## Ru(0001) slab with adsorbed cyclo[C(CH(CH3)2)CH2CH2CH(CH3)CH2CH2]
rev-vdW-DF2 results
remark: some starts fell apart, so it may be short-lived
net QTAIM charge on the adsorbate: -0.12 e
work function shift on adsorption at 1 adsorbate per 1.59 nm²: -1.03 eV
highest-frequency harmonic mode of the adsorbate: 3026 cm-1